Simulation summary

At the DD-PBE0 on HSE06 geometries level, Ni replacing Ge (Ni_Ge) in rutile germanium oxide (charge -1, spin 1/2, about D2h symmetry, nucleus: Ni with 6 O at 1.88 to 2.00 Å, part of the defect and with the most spin) (remark: transition-metal guests' couplings missed their lab check; much of the isotropic part may be the PAW potential's error; the orbital term is left out, and may be large) shows a ⁶¹Ni isotropic hyperfine coupling constant a_iso of 56.2 MHz.
At the HSE06 level, Ni replacing Ti (Ni_Ti) in rutile titania (charge +1, spin 1/2, about C1 symmetry, nucleus: Ni with 6 O at 1.85 to 1.89 Å, part of the defect, 1.85 Å from the atom with the most spin) (remark: transition-metal guests' couplings missed their lab check; this charge is never the stable one; the ground state is unsure) shows a ⁶¹Ni isotropic hyperfine coupling constant a_iso of 18.2 MHz and an axial nickel-61 hyperfine coupling constant b (convention A∥ = a + 2b) of -1.74 MHz.